Calculated properties

BEEF-vdW run on BeV2O6 (C2) finished: calculated widest gap near the Fermi level = 2.455 eV, calculated gap between filled and empty levels = 2.455 eV
DFT-PBEsol run on (0001) hexagonal Zn2IrGe surface (P6_3/mmc, hexagonal), 4.1 Å film finished: surface energy = 1.37 J/m²
DFT (r2SCAN) run on monoclinic TiLu2MgO6 (P2_1/c, monoclinic) finished: lattice constant a = 5.207 Å, lattice constant b = 5.537 Å, lattice constant c = 9.168 Å
DFT (r2SCAN) run on (100) monoclinic ordered Ga0.4Al0.6P surface (C2, monoclinic), 17.3 Å film finished: surface energy = 1.70 J/m²
PET-OMAD-S (machine-learned potential) run on ScMo2Al4 (I4/mmm) finished: volume = 16.3 Å³ per atom
OFR2 run on (110) tetragonal PbSr4S5 surface (I4/m, tetragonal), 20.0 Å film finished: ionization energy = 3.86 eV
hybrid DFT (HSE06) run on Cr3CoTe8 (C2/m), sheet, 2 layers finished: calculated band gap = 0.00 eV
DFT (r2SCAN) run on hexagonal Pd2Ge (P-62m) finished: density of states within about 0.4 eV of the Fermi level = 0.242 states/eV per atom
DFT (r2SCAN) run on (100) rutile-type iridium dioxide surface, 4.5 Å film finished: density of states within about 0.2 eV of the Fermi level = 0.860 states/eV per atom
hybrid DFT (HSE06) run on BaMgZr2O6 (I-42m) finished: formation energy = -3.20 eV per atom
DFT (r2SCAN) run on (100) orthorhombic ordered Hg0.2Zn0.8Te surface (Imm2, orthorhombic), 8.7 Å film finished: electron affinity = 3.52 eV
DFT-PBEsol run on orthorhombic AgW (Cmme, orthorhombic) finished: volume = 16.1 Å³ per atom
HSEsol run on tetragonal Ag3ZrSc4 (P4/mmm, tetragonal) finished: density of states within about 0.4 eV of the Fermi level = 0.764 states/eV per atom
DFT-PBEsol run on monoclinic ZrHfCa2Sb4 (P2/m, monoclinic), selenium incorporated on the antimony sublattice (next to 3 Ca, 1 Hf and 2 Zr), 1 in 16 finished: substitution energy = -1.45 eV
DFT-PBEsol run on hexagonal Na3Ba3PBi2 (P-62m, hexagonal) (remark: without LO-TO splitting) finished: highest zone-center phonon = 176 cm⁻¹
DFT (LDA) run on monoclinic Sr2N2Cl (C2/c, monoclinic) (remark: doubtful: it includes the strain energy of another functional's geometry) finished: formation energy = -1.73 eV per atom
DD-r²SCANH run on Ba2SO (P-4m2) finished: calculated band gap = 4.15 eV
DFT (r2SCAN) run on monoclinic Ag2RbCs3PAs (Pm, monoclinic) finished: calculated band gap = 1.26 eV
DFT-PBEsol run on tetragonal U2O2Te (I4/mmm, tetragonal) finished: lattice constant a = 3.878 Å, lattice constant c = 12.15 Å, density = 11.55 g/cm³, mean distance to the nearest neighbour = 2.492 Å, shortest distance between two atoms = 2.294 Å; vs experimental value: a = 3.964, c = 12.564 Å (tetragonal)
HISS run on V2CdBr6, neutral Br vacancy (next to 3 V) in a sheet, 27-atom cell (remark: not the ground state; doubtful) finished: calculated widest gap near the Fermi level = 2.197 eV
DFT (r2SCAN) run on Ag7Cu2 (P-1), (100) surface, 4.8 Å film finished: calculated band gap = 0.00 eV
PBEsol0 run on triclinic ReMg7P4N12 (P1, triclinic), far pair (remark: doubtful: it includes the strain energy of another functional's geometry) finished: interaction energy of the pair (negative for attraction) = 0.006 eV
BEEF-vdW run on (110) tetragonal InCuTiMg surface (P4mm, tetragonal), 10.7 Å film finished: work function = 4.13 eV
rSCAN run on Pd3TeS2 (R32) (remark: doubtful: it includes the strain energy of another functional's geometry) finished: energy of mixing from PdTe and PdS in the P63/mmc structure = 41.34 meV/atom